Simulation summary

compound & space group & system & theory & remark & result \\
\hline
fcc Cu(100) dosed at random with O to 10.8 atoms/nm² and then annealed & - & 2-sample average, 102 Å² lateral cell & PBEsol + Boltzmann transport & the same calculation in r2SCAN missed its lab check; some of the deposited atoms didn't stay & non-specularity 1 − p of electron scattering (0 if specular) 0.510; one surface's contribution to (ρ − ρ_0)d in a thick film 5.85 μΩ cm nm \\
wurtzite GaN co-doped with Li (12.5% of cation sites) and Si (25% of cation sites) & - & unstressed, disorder represented by a single Ga30Si12Li6N48 quasirandom cell & LDA & the same calculation in r2SCAN+rVV10 missed its lab check & electronic dielectric constant in the basal plane 5.27; ε_∞,∥ 5.48 \\
the reaction CHCHCH* → CHCHC* + H* on Rh(211) & - & - & rev-vdW-DF2 & this method missed its lab check & E_a from the adsorbed reactant 0.21 eV \\
pristine tungsten (110) substrate & - & N atom (in C6H15NSi; bonded to 2 C and Si, and to W of the surface) of reacted SiH3(NiPr2) (split into C6H16NSi (on W) and H (on W)), coverage = 0.88/nm2 & r²SCAN on r²SCAN+rVV10 geometries & other products may be lower & ground-state Bader charge of N -1.42 e; final-state Bader charge of N, including the core-hole charge -1.28 e; core-hole-induced increase in the adsorbate's Bader electron count (overestimates CT) 0.66 \\
atomic Cl adsorbate on Si-terminated t-WSi2(112) with 14.5 preadsorbed Si/nm² & - & A = 1.24 nm² & RPBE//rev-vdW-DF2 & the same calculation in rev-vdW-DF2 missed its lab check on clean surfaces; the surface itself rearranges; the search may have missed a lower arrangement of the layer & adsorption energy (negative values indicate binding) -3.50 eV; weakening of adsorption relative to the clean surface (positive if weaker) -0.01 eV \\
amorphous InGaZnO4 with a surface OH concentration of 6.9 per nm² & - & reaction O-H* + O-Sn(NMe2)3* → (O)2Sn(NMe2)2* + HNMe2 (later ligand exchange; following O-H* + Sn(NMe2)4 → O-Sn(NMe2)3* + HNMe2; the grafted Sn is bonded to two O of the surface), surface supercell of 1.16 nm² & HSE06-D3(BJ)//r²SCAN+rVV10 & r2SCAN+rVV10 missed its lab check on barriers; one patch of a glass that a learned potential made; other bonds change too & reverse barrier from the adsorbed products 0.09 eV; max(E_j − E_i) over all states i and later states j of the reaction path, including the desorbed state 2.58 eV \\
the reaction SiH3Cl* → SiH2Cl* + H* on Si-terminated C54-TiSi2(111) precovered with 10.3 Cl per nm² & - & 1.36 nm² cell & RPBE//rev-vdW-DF2 & the surface itself rearranges; the layer rearranges into a lower form than its reference; an adsorbed state may be short-lived; the layer has a lower arrangement that the search missed; counts from the reactant's rearranged layer; the top may be too high, as its layer is in a higher form than the reactant's; may include a further rebuilding of the surface & E_TS − E(separately adsorbed products) 1.56 eV \\
Ce-substituted Pca2₁ HfO2, 12.5% of cation sites & - & σ = 0, Hf28Ce4O64 SQS (one configuration), monodomain, direction 1 = longest axis, direction 3 = +P defined from the fluorite structure & r²SCAN+rVV10 & - & clamped-ion contribution to the piezoelectric constant e33 0.62 C/m2; ionic contribution to the piezoelectric coefficient e33 -2.19 C/m2; clamped-ion elastic constant C33 436 GPa \\
amorphous Ga-Zn oxide (Ga:Zn = 2:1) & - & 24 Zn atoms, defect-free, quenched sample 1 & r2SCAN & not checked against measurements; a learned potential made the glass & average initial-state Zn 1s binding energy shift of the 18 atoms coordinated by 4 O, relative to the average over all Zn atoms -0.05 eV; average initial-state Zn 1s binding energy shift of the 4 atoms coordinated by 5 O, relative to the average over all Zn atoms 0.08 eV \\
the gas-phase ion-pair formation e⁻ + NMe2Pr → CH2NMe2⁺ + C2H5⁻ + e⁻ & - & parent molecule: N,N-dimethylpropylamine & r²SCAN-D4//ωB97X-D3(BJ) & not checked against measurements & thermochemical reaction threshold ΔE(0 K) 9.09 eV \\
gas-phase ion-pair formation e⁻ + Se(iPr)Cl → Se(iPr)⁺ + Cl⁻ + e⁻ & - & - & B2GP-PLYP-D3(BJ)//ωB97X-D3(BJ) & not checked against measurements & thermochemical reaction threshold ΔE(0 K) 7.62 eV \\
Si dangling bond (backed by two Ge and one O) with added H near the interface of HfO2/SiO2 on Si0.75Ge0.25(001) strained to Si & - & Si0.75Ge0.25 side of interface 4, the lower (001) face of Si0.75Ge0.25 against SiO2, 0.4 Å in & HSE06 & one site in one model; a lower structure may be missing; this method missed its lab check & binding energy (positive if bound) relative to interstitial H 6.6 Å into the Si0.75Ge0.25 (Fermi level at the VBM of Si0.75Ge0.25) 2.45 eV; binding energy (positive if bound) relative to interstitial H 6.6 Å into the Si0.75Ge0.25 (Fermi level at mid-gap of Si0.75Ge0.25) 2.91 eV; binding energy (positive if bound) relative to interstitial H 6.6 Å into the Si0.75Ge0.25 (Fermi level at the CBM of Si0.75Ge0.25) 2.32 eV \\
SrSn4 & Cmcm & r2SCAN structure, axes a < c < b & r²SCAN + Boltzmann transport with a constant mean free path & this method missed its lab check; the bands' parts of the mean Hall coefficient nearly cancel, so unequal scattering could change even its sign & ordinary low-field Hall coefficient R_H for B ∥ a at 295 K (negative for electrons) 0.569 ×10⁻¹⁰ m³/C; low-field Hall coefficient R_0 for H ∥ b at T = 295 K 2.28 ×10⁻¹⁰ m³/C; low-field ordinary R_H (295 K, H ∥ c) -0.236 ×10⁻¹⁰ m³/C; low-field ordinary Hall constant at 295 K, averaged over field directions (positive if hole-like) 0.870 ×10⁻¹⁰ m³/C \\
the reaction Rh(CH3CH(CH2)CH3)(PF3)2* → Rh(CH3C(CH2)CH3)(PF3)2* + H* on Al/Rh-terminated RhAl(110) & - & - & harmonic transition-state theory on rev-vdW-DF2 & this method missed its lab check on barriers; a bond is so stretched that an adsorbate may be little more than its pieces; further bonds break past the saddle & log10(k_rev/s⁻¹) at 300 °C, per site at unit coverages 5.3 \\
gas-phase reaction SbH2Ph → SbH + C6H6 & - & - & PBE0-D3(BJ) & not checked against measurements; the products need a change of spin & ΔH^‡(298 K), single step 136.9 kJ/mol; activation entropy ΔS‡ at T = 298 K and p = 1 bar for a single step -14 J/(mol K) \\
CuAl2-type NiZr2 & - & r2SCAN-relaxed structure & PBEsol + Boltzmann transport with a constant mean free path & not checked against measurements & transverse ordinary magnetoresistance Δρ/ρ_0 (three-axis mean, B × mean free path = 100 T·nm) 3.1 %; transverse ordinary magnetoresistance Δρ/ρ_0 (three-axis mean, B × mean free path = 1000 T·nm) 78 %; longitudinal orbital magnetoresistance Δρ/ρ at Bℓ = 100 T nm, averaged over three axes 1.7 %; longitudinal orbital magnetoresistance Δρ/ρ at Bℓ = 1000 T nm, averaged over three axes 32 % \\
tungstenite (WS2) & P63/mmc & Bi_W center, growth conditions chosen to minimise the dopant's formation energy, chemical potentials of -1.13 eV (Bi) and -2.74 eV (W) referenced to the elements & r²SCAN+rVV10 with HSE06 band edges & a lower state may be missing; not checked against measurements & formation energy in the 0 charge state with the Fermi level at the valence band maximum 4.83 eV \\
a-In-Ga-Zn-O (In:Ga:Zn = 1:3:2) containing an H_i defect & - & net charge +1, hydroxide with Ga–O = 1.91 Å, Zn–O = 2.02 Å, In–O = 2.53 Å, shortest noncovalent H···O distance 2.18 Å & r2SCAN & a learned potential made the glass; this method's wavenumbers just missed their lab check & ν_O-H (harmonic) 3569 cm^-1; O–H distance 0.975 Å; Bader charge of the hydrogen atom 0.61 e \\
SiI2 adsorbed on Si-terminated MnP-type RhSi(011) (axes b < a < c) & - & - & RPBE//rev-vdW-DF2 & the same calculation in rev-vdW-DF2 missed its lab check; some starts fell apart, so it may be short-lived & adsorption energy (negative values indicate binding) -1.94 eV; energy of formation from HI(g), SiH4(g) and H2(g) -1.97 eV \\
OH-terminated amorphous SiO2 (4.1 OH nm⁻²) & - & reaction O-H* + RuO4 → O-RuO3(OH)* at a full inhibitor layer of 2,2,6,6-tetramethyl-3,5-heptanedione (enol) (bound by Hthd + OH* → C11H19O2* + H2O; 1.4 per nm²), 1.45 nm² supercell, gas pressure 10 Pa & transition-state theory on HSE06-D3(BJ)//r²SCAN+rVV10 & not checked against measurements; one patch of a glass that a learned potential made; the reference layer relaxed to a lower form; the slab has a lower form; with estimated vibrations & lg(k/s⁻¹) for the reaction starting from the adsorbed state, 250 °C -3.5 \\
gaseous Ru(CO)3(tBu-dad) & - & name: tricarbonyl(1,4-di-tert-butyl-1,4-diazabutadiene)ruthenium & binary-encounter-Bethe (BEB) theory on Hartree-Fock orbitals with an ωB97M-V threshold & not checked against measurements; Hartree-Fock's electronic state may differ from DFT's & σ_ion (total, electron impact, 50 eV) 36.7 Å²; σ_ion (total, electron impact, 70 eV) 40.0 Å²; σ_ion (total, electron impact, 100 eV) 39.8 Å²; σ_ion (total, electron impact, 200 eV) 32.7 Å²; σ_ion (total, electron impact, 500 eV) 19.7 Å²; σ_ion (total, electron impact, 1000 eV) 12.0 Å² \\
gas-phase abstraction reaction of H atoms with ZrF4 to give ZrF3 and HF & - & - & ωB97X-D3(BJ) & - & reaction entropy ΔS_r (298 K, 1 bar) 50.2 J/(mol K); ΔZPE_rxn 17.0 kJ/mol \\
gas-phase dissociative ionization e⁻ + InMe(NHMe) → InMe + NHMe⁺ (rearranged) + 2 e⁻ & - & - & B2GP-PLYP-D3(BJ)//ωB97X-D3(BJ) & not checked against measurements & thermochemical reaction threshold ΔE(0 K) 7.25 eV \\
Mo(N(CH3)2)2 adsorbed on Si-terminated tetragonal MoSi2(112) precovered with 14.5 Si per nm² & - & A = 1.65 nm² & rev-vdW-DF2 & this method missed its lab check on clean surfaces; the surface itself rearranges; the search may have missed a lower arrangement of the layer; the clean surface's cell may differ in width & weakening of adsorption relative to the clean surface (positive if weaker) 1.45 eV \\